{"formula": "Al4P3As", "sg": "Cm", "xc": "DFT (PBEsol)", "static dielectric constant": 10.8}
{"formula": "K2CsCl3", "sg": "C2/m", "xc": "DFT (LDA)", "static dielectric constant": 9.2}
{"formula": "Na3PN2O6", "sg": "Imm2", "xc": "DFT (PBEsol)", "static dielectric constant": 6.5}
{"formula": "ScGaGeSiO7", "sg": "P1", "xc": "DFT (PBEsol)", "static dielectric constant": 11.3}
{"formula": "ordered BeSe0.5S0.5", "sg": "P-4m2", "xc": "DFT (r2SCAN)", "static dielectric constant": 7.3}
{"formula": "PdK2BrCl3", "sg": "Amm2", "xc": "DFT (PBEsol)", "static dielectric constant": 5.4}
{"formula": "Ti4Co4Sb3As", "sg": "P-43m", "xc": "DFT (PBE)", "remark": "doubtful", "static dielectric constant": 31.8}
{"formula": "SnSiGeO6", "sg": "P1", "xc": "DFT (PBEsol)", "static dielectric constant": 6.5}